derived from HSE06, and from the study of self-trapping (r2SCAN, with the carrier's self-interaction removed), with any spin-orbit correction run on pre-perovskite PbTiO3 (I4/m) finished: theoretical band gap, with any spin-orbit shift, less the depth of the self-trapped hole's level = 2.19 eV